First-principles data

Crystal, Case, Method, Remark, C_Q(¹⁷O) [MHz]
amorphous InGaZnO4, "O atom (bonded to 1 Ga and 3 Zn at 1.92 to 2.06 Å), defect-free, quenched sample 6", HSE06 on r2SCAN geometries, such values missed their lab check; a learned potential made the glass, -1.06